First-principles data

At the r²SCAN+rVV10 with HSE06 band edges level, Cmcm HfTe5(010) on Fm-3m PoO2(111) (remark: this method failed a lab check: a barrier's change between two metals on one substrate) shows a hole barrier of 2.03 eV.